Ba₂SnO₂Se₂ in I4/mmm by r2SCAN → basal-plane hole effective mass 0.63 m₀, m*h,∥c 4.2 m₀